{"compound": "RuAl", "space_group": "Pm-3m", "system": "adsorbed atomic O on the (110) surface, unreconstructed, with the step along [1-11], on the vicinal (5 4 -1) surface with terraces 10.9 Å wide, one O per 10.3 Å of step, with O at the step, bonded to 1 Al of the step's edge and 1 Ru of the step's edge", "method": "RPBE on rescaled PBEsol geometries", "remark": "not checked against measurements", "ΔE vs. lowest-energy terrace site [eV]": -0.15}
{"compound": "β-ZrF₄ (1̄11) facet", "system": "ligand transfer F* + In(CH3)3 → CH3* + InF(CH3)2, which hands CH3 to a top Zr atom (originally bonded to 6 F), lateral cell area of 1.80 nm²", "method": "RPBE//r²SCAN+rVV10", "remark": "r2SCAN+rVV10 missed its lab check on barriers; a higher saddle may lie on the way; a lower path may exist; the barrier may be largely the molecule's release from another site; the saddle may be that of another motion", "transition-state energy relative to the separated reactants [eV]": 0.71, "reverse activation energy from the adsorbed products [eV]": 0.31, "overall energy barrier, desorption included (largest energy rise from any state to any later state) [eV]": 1.19}
{"compound": "vacancy on the Ge site near the interface of HfO₂/SiO₂ on Si₀.₇₅Ge₀.₂₅(001) pseudomorphic to Si", "system": "distance 1.7 Å into Si₀.₇₅Ge₀.₂₅ from interface 4, (001) lower face of Si₀.₇₅Ge₀.₂₅ meeting SiO₂, site coordinated by 4 Si", "method": "DFT-HSE06", "remark": "one site in one model; one charge is only metastable; the defect moves or rebonds away from this site; includes a wider rearrangement of the stack; its rebonding leaves an atom further out short of a bond; not converged with the cell's size; this method missed its lab check", "Et − Ev (+2/0), Si₀.₇₅Ge₀.₂₅ [eV]": -0.64, "CTL (+2/0) depth below the Si₀.₇₅Ge₀.₂₅ CBM [eV]": 1.56, "(+2/0) charge transition level above the VBM of amorphous HfO₂ [eV]": 2.86, "EC − Et (+2/0, a-HfO₂) [eV]": 2.70, "(+2/0) charge transition level above the VBM of amorphous SiO₂ [eV]": 3.42, "EC − Et (+2/0, a-SiO₂) [eV]": 4.05}
{"compound": "Ru2Al3", "space_group": "I4/mmm", "system": "Li on Ru's site", "method": "optB86b-vdW on r²SCAN geometries", "remark": "not checked against measurements", "solution energy of Li relative to bulk Li and bulk Ru [eV]": 1.41}
{"compound": "alpha-quartz silica", "space_group": "P3₂21", "system": "complex formed by O-site S and Si-site C, charge +1, spin 1/2, about C1 symmetry, nucleus: O with 2 Si at 1.61 Å, 3.29 Å from the atom with the most spin", "method": "DD-PBE0 on HSE06 geometries", "isotropic ¹⁷O HFCC [MHz]": -6.71, "uniaxial hyperfine constant b of the oxygen-17 nucleus (A∥ = a + 2b) [MHz]": -1.60, "eQV_zz/h at the ¹⁷O nucleus [MHz]": -5.38, "net spin within the atom's Voronoi cell [electrons]": 0.015}
{"compound": "PCl3 adsorbed on bare monoclinic HfO2(-111)", "system": "coverage 0.76 per nm², reacted: split into PCl2 (on Hf and O) and Cl (on Hf), 1 P-Cl bond opened", "method": "RPBE-D3//r²SCAN+rVV10", "remark": "not checked against measurements; other products may be lower", "reactive adsorption energy relative to the gas-phase molecule (negative = exothermic) [eV]": -2.29}
{"compound": "germanium", "system": "substitutional Ir atom, neutral charge state, 1 unpaired electron, defect concentration 1 × 10²⁰ cm⁻³", "method": "r²SCAN + T-matrix and Boltzmann transport", "remark": "this method missed its lab check; leaves out scattering by the defect's spin or reorientation", "κL (300 K, defect mass perturbation only) [W/mK]": 40.1, "lattice thermal conductivity κL at 300 K including only the force-constant perturbation of the defect [W/mK]": 34.2}
{"compound": "amorphous InGaZnO₄ slab bearing 6.9 OH per square nanometer of surface", "system": "band of the O-H stretch of hydrogen-bonded OH bonded to Ga and In (one mode per cell) at the reacting site after the step O-H* + AlMe3 → O-AlMe2* + CH4, lateral cell size 1.2 nm²", "method": "r²SCAN+rVV10", "remark": "one small patch, and a learned potential made the glass; the product may have lower forms", "average bond length for the stretching mode [Å]": 0.979, "interatomic force constant along the bond axis, from the Cartesian Hessian [eV/Å²]": 41.6, "H···O hydrogen-bond length [Å]": 1.84}